formula, symmetry, system, method, remark, formation energy from the elements [eV atom⁻¹]
TaRhCoCu, F4̄3m, -, HSE06 hybrid DFT, -, -0.2
RuNiPtAl, F4̄3m, -, RPA@PBEsol, doubtful: it includes the strain energy of another functional's geometry, -0.2
Sc₅Ni₄Ga, P4/mmm, -, vdW-DF2, -, -0.6
Au₂InSb, P1̄, -, r2SCAN meta-GGA, -, -0.1
Ba₂CdS₃, P3̄m1, -, DFT (PBEsol), -, -1.6
Re₇Fe, Fm3̄m, -, HSE06 hybrid DFT, doubtful: it includes the strain energy of another functional's geometry, 0.1
Hf4TiTa, Amm2, -, r²SCAN+rVV10, doubtful: it includes the strain energy of another functional's geometry, 0.2
Sr₂CrO₃H, Immm, -, DFT (PBEsol), not the ground state, -2.2
Li₂CrI₄, C2/m, -, r2SCAN meta-GGA, -, -1.2
Co₆PdRu, Pmm2, -, DFT-LDA, doubtful: it includes the strain energy of another functional's geometry, 0.2
Be2Si2P3As, P1, P1 order with 58% unlike pairs, DFT (PBEsol), -, -0.3
CuAl2-type Cr₂B, -, -, DFT (PBEsol), -, -0.4
Si₇C₃, Cm, -, PET-OMAD-S (machine-learned potential), -, 0.2
TaNi₇, Fm3̄m, -, r2SCAN meta-GGA, doubtful, -0.1
Hg₂Cd₂S₃Se, Pmm2, -, HSE06 hybrid DFT, -, -0.5
Au₂AgCu₂Zn₂, C2/m, -, HSE06 hybrid DFT, -, -0.1
ScCuS₂O₈, C2/m, -, r2SCAN meta-GGA, -, -1.9
CsMoTeO₆, P312, -, DFT-LDA, doubtful: it includes the strain energy of another functional's geometry, -1.9
W₂VSnS₈, Imm2, -, r²SCAN+D3(BJ), -, -0.7
Ag₆CdIn, P4/mmm, -, OFR2, -, -0.1
SrMn2O8, P-3m1, -, rVV10, -, -1.8
HfAuMn, I4mm, -, HSE06 hybrid DFT, not the ground state, -0.3
Nb₄Mn₄Ni₄Tl₃Ga, P4̄3m, -, DFT-LDA, not the ground state; doubtful, 0.1
Hf₅P₄, I4/m, -, DFT (PBEsol), -, -1.0